First-principles data

Ag2AuCu3Sn2 (#6); GGA-PBE; density of states within about 0.2 eV of the Fermi level 0.286 states/eV per atom
CoNi3Pt4 (#99); r2SCAN meta-GGA; density of states within about 0.2 eV of the Fermi level 1.019 states/eV per atom; spin polarisation near the Fermi level -63.81 %; largest spin moment on one atom 2.081 μB
BiCuMg (#129); WC; density of states within about 0.2 eV of the Fermi level 0.195 states/eV per atom
DyPtBi (F-43m), +1% biaxial strain in the (001) plane, other dimensions held; AM05+U (remark: doubtful: the cells may be in different spin or electronic states, so their differences needn't come from the stated change); density of states within about 0.2 eV of the Fermi level 0.107 states/eV per atom; spin polarisation near the Fermi level -34.22 %; largest spin moment on one atom 4.967 μB
CdIn8Ni (#21); GGA-PBE; density of states within about 0.2 eV of the Fermi level 0.434 states/eV per atom
Al3CuEr2 (#166), +1.6% [0001] uniaxial strain, lateral dimensions fixed; DFT-LDA; density of states within about 0.2 eV of the Fermi level 3.951 states/eV per atom; spin polarisation near the Fermi level -86.17 %; largest spin moment on one atom 2.395 μB; energy relative to the unstrained cell 1.808 meV/atom; uniaxial stress, positive in tension 2.248 GPa
Mn6PdRu (#187), (0001) biaxial strain, ε = +1.5%; GGA-PBE; density of states within about 0.2 eV of the Fermi level 1.113 states/eV per atom
PtSe4W (#156), using the WSnSe4 cell parameters; rVV10; density of states within about 0.2 eV of the Fermi level 0.235 states/eV per atom
HfN3NbZr (#44); MS2; density of states within about 0.2 eV of the Fermi level 0.321 states/eV per atom
S2Se2TaW (#156); PBE+D3(BJ); density of states within about 0.2 eV of the Fermi level 0.428 states/eV per atom
PbSn (#221); r²SCAN+rVV10; density of states within about 0.2 eV of the Fermi level 0.575 states/eV per atom
Pb3Hg2Te5 (C2/m); vdW-DF-cx (remark: doubtful); density of states within about 0.2 eV of the Fermi level 0.190 states/eV per atom